First-principles data

At the DFT-PBEsol level, the band of the N-C stretch of CH3 bonded to N (mixed with the skeletal bend at Hf bonded to Ge and three N; N-C stretch of CH2 bonded to C and N; the higher in wavenumber of 2 such; one mode per cell) at the reacting site after the step Ge-H* + Hf(NEtMe)4 → Ge-Hf(NEtMe)3* + HNEtMe on Ge(100)-(2×1), with one H on each dimer atom (1.3 nm² cell) (remark: the product may have lower forms) shows a band position (harmonic approximation) of 1139 cm-1.
At the DFT-HSE06 level, a pair made of a carbon vacancy and nitrogen substituting for carbon in 3C-silicon carbide (most favourable atomic arrangement for each defect charge) (remark: not checked against measurements) shows a lowest principal elastic dipole moment at charge 0 (positive sign: defect expands the lattice) of -26.1 eV, a middle principal value of the elastic dipole tensor Pij at q = 0 (positive = expands the crystal) of -1.4 eV and a maximum eigenvalue of the elastic dipole tensor Pij for q = 0 (positive = expansive) of 15.1 eV.
At the B3LYP-D4/C-PCM level, the transition state in the aqueous cleavage of the Si-Si bond of Si(SiH3)2(OH)-SiH3 (a cluster model of silicon) by HCl (3 further explicit waters, etchant at 1 mol/L, its parts already together, direct path with no adduct; at this point: Si-Cl forms, Si-Si breaks and 2 H transfers) shows a Si-Si bond distance (bond to the leaving group) of 3.544 angstrom, a magnitude of the imaginary vibrational frequency of 63 cm-1, an internuclear distance of the nascent Si–Cl bond of 2.122 angstrom and an entering group–reaction centre–leaving group angle of 167 °.
At the PBEsol at r2SCAN's lattice level, a pair made of hydrogen in an interstitial position and fluorine in an interstitial position in m-zirconia (charge state 0, C1 symmetry) (remark: the structure may be metastable in r2SCAN) shows a H–O bond length at the defect of 0.990 angstrom, a H···O distance from the defect H atom to the nearest acceptor it points toward of 1.79 angstrom and a smallest bond length r(F–Zr) at the defect centre of 2.123 angstrom.
According to r2SCAN+rVV10, the reaction SiHCl3(g) → SiCl3* + H* (dissociative adsorption; SiCl3 goes to the Si atom and H to the Ge atom) at the two atoms of one dimer (bare Si and bare Ge) on otherwise hydrogen-terminated Si(001) 2x1 surface (2.36 nm² surface cell) has a zero-point vibrational energy (ZPVE) correction to the barrier height, measured from the adsorbed state of -0.03 eV, a ΔE_ZPE of the TS with respect to the separated reactants of -0.02 eV, a change in zero-point energy on adsorption, before reaction of 0.01 eV and a zero-point correction to ΔE_rxn, from the separated reactants to the product of 0.01 eV.
At the ωB97M-V//ωB97X-D3(BJ) level, the gas-phase dissociation CH2=CMeCOOMe⁺ → CH3OCO⁺ + CH3CCH2 (parent molecule: methyl methacrylate) (remark: not checked against measurements) shows a dissociation energy at 0 K of 2.29 eV.
At the CCSD(T)//ωB97X-D3(BJ) level, the gas-phase dissociative ionization e⁻ + S(OMe)2 → S(OMe)⁺ + OCH3 + 2 e⁻ (remark: not checked against measurements) shows a thermochemical threshold at 0 K of 11.68 eV.
At the r2SCAN-D4//PBE0-D3(BJ) level, the gas-phase reaction Ru(Me-amd)2 + H2O → Ru(OH)(Me-amd) + HMe-amd (Me-amd: N,N'-dimethylacetamidinato) (remark: not checked against measurements) shows a reaction enthalpy at 298 K of 118.9 kJ mol⁻¹.